DFT results

With GFN1-xTB (tight binding), we obtain for GeSi₃ (P3m1) a me* of 0.30 m₀.